r²SCAN+rVV10 run on a-Si2N2O with coverages of 1.7 nm⁻² for NH2, 3.4 nm⁻² for OH and 3.4 nm⁻² for NH, etch step (*O)2Si(OH)2 + H2O(g) → (*O)Si(OH)3 + *OH (H2O breaking the Si-O back bond, with a neighbouring group of the surface as the proton's relay; once the site has reacted with 1 H2O), at the Si that starts bonded to O at 1.60, O at 1.63, O at 1.63 and O at 1.63 Å, whose 1.63 Å bond breaks, 1.18 nm² cell (remark: not checked against measurements; its edge-sharing tetrahedra may be unusually reactive; one patch of a glass that a learned potential made; one site of one small amorphous model; the surface is metastable, as it has a lower form) finished: reaction energy (from the separated reactants to the product) = -0.49 eV
r²SCAN+rVV10 run on amorphous SiO2 with 4.1 OH/nm², gain peak (mostly the wag of CH2 bonded to C and Si) in the infrared difference spectrum (after less before, reacting groups only, field normal to the surface, 20 cm-1 line width) of the step O-H* + O-Si(nPr)Cl2* → (O)2Si(nPr)Cl* + HCl (earlier: Si(nPr)Cl3 binds at O-H and loses Cl as HCl), 1.5 nm² cell (remark: such values missed their lab check in r2SCAN+rVV10; one small patch, and a learned potential made the glass; the product may have lower forms) finished: harmonic wavenumber = 1232 cm-1
r²SCAN+rVV10 run on 4H-SiC(11-20), clean before adsorbing 18.6 H nm⁻², reaction H(g) → H(surface), 1.07 nm² cell (remark: this method missed its lab check on metals; a rebuilt layer, which a real surface needn't reach) finished: mean reaction energy (from zero up to this coverage) = -3.35 eV
PBEsol run on defective CaTiO3 in the perovskite structure with 1 O vacancy and 2 Ca-site Na per 8 f.u., lowest arrangement found, stress-free, space group P1, pseudocubic axes a ≤ b ≤ c (remark: not checked against measurements; the perovskite cell's tilts and polarity may come from its cation order; the cell is polar, so this may be a frozen ferroelectric's response; includes local shifts around the defects) finished: ionic polarization from formal charges = 15.3 μC/cm²
r²SCAN+rVV10//rev-vdW-DF2 run on dissociation of adsorbed SiH3CH3 into SiH2CH3* and H* on the Ru/Si-terminated (110) surface of CsCl-type RuSi at an O precoverage of 13.4 nm⁻², 0.97 nm² cell (remark: the same calculation in rev-vdW-DF2 missed its lab check on clean surfaces' barriers; the surface itself rearranges; the layer rearranges into a lower form than its reference; it may split as it lands; the layer has a lower arrangement that the search missed; counts from the reactant's rearranged layer; the top may be too high, as its layer is in a higher form than the reactant's; may include a further rebuilding of the surface; the barrier may be too low, as DFT didn't follow the whole path) finished: activation barrier from the adsorbed reactant = 1.34 eV
r²SCAN molecular dynamics run on tungsten (110) after deposition of 14.2 F per nm² onto the bare surface, one impact of a neutral 15 eV Ar atom, incident along the normal, aimed at a point 0.1 Å from the middle of the widest gap between the top atoms, on a line that passes 1.92 Å from F 1.6 Å above the top and 1.74 Å from F 1.2 Å above the top, slab at 0 K, depths below the host's highest atom, negative above it (remark: one trajectory, not a mean) finished: depth of the projectile (at 1.3 fs) = -4.22 Å, depth of the projectile (at 8.9 fs) = -3.57 Å, depth of the projectile (at 16.6 fs) = -2.93 Å, depth of the projectile (at 24.4 fs) = -2.32 Å, depth of the projectile (at 35 fs) = -1.65 Å, depth of the projectile (at 41.5 fs) = -1.42 Å
rev-vdW-DF2 run on SiCl adsorbed on Si-terminated Mo3Si(110) precovered with 14.8 F per nm², 1.35 nm² cell (remark: the surface itself rearranges; the layer rearranges into a higher form than its reference, and a lower one may exist; the layer has a lower arrangement that the search missed; may include a further rebuilding of the surface) finished: net Bader charge on the adsorbate = 0.14 e, work function change on adsorption = -0.21 eV, highest harmonic wavenumber of the adsorbate = 613 cm-1
HSE06 run on an O vacancy with added F near the interface of amorphous HfO2 on amorphous Al2O3, 5.0 Å into the amorphous Al2O3 from interface 1 (remark: one site in one model; not checked against measurements) finished: binding energy (positive if bound) relative to a free F atom (Fermi level at the CBM of amorphous HfO2) = 4.51 eV
r²SCAN+rVV10 run on OH adsorbed on GaN(10-10), with one OH on each top Ga and one H on each top N, coverage 1.01 per nm², intact (remark: at best metastable, as a reacted form is lower in r2SCAN+rVV10) finished: net Bader charge on the adsorbate = -0.11 e, vacuum level shift on adsorption = 0.13 eV, magnitude of the adsorbate's Hirshfeld spin moment = 0.88 μB
r²SCAN on HSE06 geometries run on HZO (Pc), Y-Ti pair (Y(Zr)–Ti(Hf)), polar orthorhombic phase, Hf and Zr in alternate (001) planes, charge 0, spin 1/2, about C1 symmetry (remark: a lower, rearranged state exists) finished: net spin on all the Hf atoms = -0.01 electrons, net spin on all the O atoms = 1.06 electrons, net spin on all the Ti atoms = -0.04 electrons, net spin on all the Y atoms = 0.00 electrons, net spin on all the Zr atoms = -0.01 electrons
LAK on r²SCAN geometries run on amorphous indium-zinc oxide (1:2 In:Zn), O atom (bonded to 2 In and 2 Zn; to 3 In and 1 Zn without the defect; 2.52 Å from the defect) at interstitial H (charge +1; as a hydroxyl; nearest metals Zn at 2.3 Å, Zn at 2.4 Å, In at 2.5 Å, Zn at 2.5 Å and Zn at 2.6 Å) (remark: such values missed their lab check; a learned potential made the glass) finished: quadrupole coupling C_Q of ¹⁷O = -1.07 MHz
PW6B95-D3(BJ)//ωB97X-D3(BJ) run on pre-reactive complex in the gas-phase insertion reaction of MoO2Cl2 with GeH2 to give MoO2(GeH2Cl)Cl, singlet (remark: not checked against measurements) finished: enthalpy at 298 K relative to the separated reactants = -96.1 kJ/mol
r²SCAN+rVV10 run on Hf2Si2O5N2 in non-crystalline form, reaction Hf-O + NH3 → Hf-NH2 + H-O of one molecule with one Hf-O bond, at one 2.33 Å bond picked as typical, with the attacked Hf bonded to 5 O and 2 N, and the leaving O to 1 Si and 2 Hf at angles of 87° and 108° to the bond (remark: barely checked against measurements; a learned potential made the glass; other bonds change too; probably about 0.2 eV too low, to judge by coupled cluster on molecules; the search is unsure in glasses with a metal; includes the molecule's move from another atom, where it may react more easily; the attacked bond doesn't fully break) finished: activation barrier (from the molecule's lowest state beside the bond) = 1.43 eV
r²SCAN+rVV10 run on amorphous HfSiO4, reaction Hf-O + CH3OH → Hf-OCH3 + H-O of one molecule with one Hf-O bond, at one 2.19 Å bond picked as typical, with the attacked Hf bonded to 7 O, and the leaving O to 1 Si and 2 Hf at angles of 87° and 136° to the bond (remark: barely checked against measurements; a learned potential made the glass; other bonds change too; probably about 0.2 eV too low, to judge by coupled cluster on molecules; the search is unsure in glasses with a metal; includes the molecule's move from another atom, where it may react more easily; the attacked bond doesn't fully break) finished: activation barrier (from the molecule's lowest state beside the bond) = 2.95 eV
RPBE//rev-vdW-DF2 run on the reaction SiH3CH3* → CH3* + SiH3* on Si/Ti-terminated C54-TiSi2(131) (axes a < b < c) (remark: not checked against measurements) finished: reaction energy (each species adsorbed separately) = -0.28 eV
r2SCAN run on amorphous gallium-zinc oxide (5:1 Ga:Zn), O atom (bonded to 3 Ga; 2.64 Å from the defect) at an O vacancy holding one H (charge +1; as H on metal; the missing O was bonded to 2 Ga and 1 Zn; nearest metals Ga at 1.7 Å, Zn at 2.0 Å, Ga at 2.5 Å, Ga at 2.8 Å and Ga at 3.2 Å) (remark: not checked against measurements; a learned potential made the glass; without the cell's charged background, about 0.2 eV higher per unit of positive charge; with the core hole its sign may differ) finished: initial-state O 1s binding-energy shift (relative to its element's mean in the defect-free film) = 0.32 eV, initial-state O 1s binding-energy shift (relative to the same atom without the defect) = -0.14 eV